First-principles data

Calculations on AlBP2 in P3m1 (at 10 GPa) with mBEEF yield a calculated VBM–CBM gap of 0.65 eV.